Task: estimate the harmonic transition-state theory on RPBE//rev-vdW-DF2 result for the reaction SiH2I* → SiHI* + H* on Si-terminated ZrSi2(021) (axes c < a < b) (remark: a pose with a barely broken bond is lower).
Answer: log10 kf(200 °C) in s⁻¹ 8.0, log10 kf(300 °C) in s⁻¹ 8.8 and log10 kf(400 °C) in s⁻¹ 9.4